yttrium iron fluoride (YFeF6) (Fm-3m), (001) facet, 8.2 Å film by HSE06 -> VBM depth below vacuum 10.10 eV
layered perovskite Sr2RuO4 (I4/mmm) by PBEsol -> N(E) within ~0.4 eV of EF 0.454 states/eV per atom
Rh2Pt (P-3m1), (0001) surface, 19.9 Å film by optB86b-vdW -> surface energy σ 2.73 J m-2
RbLi2InCl6 (R-3), (11-20) surface, 12.7 Å film by vdW-DF-C09 (remark: doubtful: it includes the strain energy of another functional's geometry) -> surface energy σ 0.37 J m-2
intermetallic ScHf2Pt2 (P4/mbm) by HISS -> N(E) within ~0.4 eV of EF 0.652 states/eV per atom
intermetallic Sc2HfZr4Ti (P4/mmm), neutral Sc-site vacancy (VSc) (next to 4 Hf and 8 Zr), 32-atom cell by r2SCAN+D3(BJ)-ATM -> N(E) within ~0.4 eV of EF 1.383 states/eV per atom
LiBaPO4 (Cc) by PBEsol -> a-axis lattice constant 5.103 Å, unit cell dimension b 8.825 Å, length of lattice vector c 8.644 Å
MnTe2S6 (C2/m) by PBEsol+DMFT -> largest paramagnetic-state d-shell local moment at long times 3.227 μB, largest instantaneous d-shell magnetic moment 3.454 μB
Ca3ZnPS2Cl (Immm) by r2SCAN -> average distance between Zn and its 6 nearest neighbours 2.778 Å
CdZnGeO4 (Cm), neutral F interstitial, 28-atom cell by GAM -> net spin magnetic moment per cell 1 μB, maximum spin magnetic moment on a single atom 0.128 μB
silver cadmium gallium selenide (AgCd2GaSe4) (Cm), (010) facet, 4.2 Å film by HSE03 -> VBM depth below vacuum 6.12 eV
AgCuHgSnS4 (I-4) by r2SCAN -> a-axis lattice constant 5.740 Å, length of lattice vector c 11.14 Å
(001) intermetallic ScTi3 surface (Pmmn), 20.9 Å film by GAM -> N(E) within ~0.2 eV of EF 1.349 states/eV per atom
MnNi3Ga2 (P-3m1), (11-20) surface, 8.1 Å film by HSE06 -> theoretical electronic band gap 0.00 eV
D019 Ti3Sn, Ge atom occupying a Sn lattice site (GeSn), 1 in 6 by r2SCAN -> a-axis lattice constant 5.852 Å, length of lattice vector c 4.727 Å, average distance from the dopant site to its 12 nearest neighbors 2.856 Å, lattice volume change on a per-atom basis -1.718 %
MnPt2Ni9, (0001) film, about 12 Å thick ({111} on the underlying cubic axes) by HISS -> N(E) within ~0.2 eV of EF 0.185 states/eV per atom, spin polarization around the Fermi energy -5.93 %, maximum spin magnetic moment on a single atom 4.075 μB
francium palladium bromide (Fr2PdBr6) (Fm-3m), (111) facet, 6.2 Å film by r2SCAN -> theoretical min. direct gap 1.303 eV
Y4CN (Imma) by TM -> N(E) within ~0.4 eV of EF 0.816 states/eV per atom
intermetallic Zr8Ni2AlGa (P422) by MACE-MPA-0 (machine-learned potential) -> mean atomic volume 19.7 Å³ per atom
cobalt iron nickel oxide (CoFeNiO4) (Imma), Pd atom occupying a Ni lattice site (PdNi), 1 in 4 by r2SCAN (remark: doubtful: the cells may be in different spin or electronic states, so their differences needn't come from the stated change) -> net spin magnetic moment per cell 24 μB
KSnF3 (potassium trifluorostannate(II)) (R-3) by HSE06 -> formation energy -2.56 eV per atom
intermetallic UCu4Al8 (I4/mmm), Mn atom occupying a Cu lattice site (MnCu), 1 in 8 by PBEsol (remark: doubtful) -> substitution energy E_sub -0.34 eV
lithium thallium gallium fluoride (LiTl2GaF6) (P-3m1), (11-20) facet, 8.8 Å film by r2SCAN+SOC (remark: doubtful: it includes the strain energy of another functional's geometry) -> surface energy σ 0.12 J m-2
AgGe2As3 (Cc) by PBEsol (remark: without LO-TO splitting) -> highest optical phonon frequency at Γ 269 1/cm
Li3SbO4 (lithium orthoantimonate) (P2/c), (110) facet, 7.6 Å film by LDA -> surface energy σ 1.89 J m-2
K4Na2AsBi (P-6m2), Se substituting for Bi, 1 in 4 by PET-OMat-S (machine-learned potential) -> substitution energy E_sub -1.49 eV
ytterbium cobalt oxide (YbCoO3) (Pnma) by r2SCAN -> a-axis lattice constant 5.405 Å, unit cell dimension b 7.257 Å, length of lattice vector c 5.033 Å, crystallographic density Dx 9.422 g/cm3, average nearest-neighbour interatomic distance 1.969 Å, closest atom–atom distance 1.907 Å [experiment: a = 5.08, c = 7.318 Å (298 K, on the paper's own axes)]
(110) intermetallic Ru2PtNiAl4 surface (P4mm), 10.6 Å film by PBEsol -> surface energy σ 2.02 J m-2
Ga3PAsSb (P2_1), Te atom occupying a Sb lattice site (TeSb), 1 in 8 by r2SCAN -> theoretical largest Eg near the Fermi energy 0.651 eV, theoretical highest occupied to lowest unoccupied eigenvalue gap 0.000 eV
tantalum titanium vanadium carbide (Ta3Ti2VC6) (P-1), Nb atom occupying a Ta lattice site (Nb_Ta) (site 2 of 2), 1 in 6 by HSE06 -> substitution energy E_sub 0.14 eV
molybdenum carbide (Mo4C3) (R3m) by r2SCAN -> formation energy -0.02 eV per atom
gallium aluminum phosphide (GaAl2P3) (Pm), Si atom occupying a P lattice site (SiP) (site 4 of 6), 1 in 12 by PBEsol -> substitution energy E_sub 2.00 eV